Calculated properties

Within SCAN, Al4SbAs3 (space group P-43m) (remark: without LO-TO splitting) is found to have a highest optical phonon frequency at Γ of 396 cm-1.